| formula | system | functional | remark | calculated doped-minus-undoped band gap difference using the host-like band edges [eV] |
|---|---|---|---|---|
| BAs (F-43m) at a substitutional C doping level of 5.7×10²⁰ cm⁻³ (B-site dopant fraction x = 1.56%) | periodic array of neutral dopants, at the undoped r2SCAN lattice, no spin-orbit coupling | DFT-r2SCAN | the same calculation in HSE06 missed its lab check; its carriers are neither clearly free nor bound | -0.045 |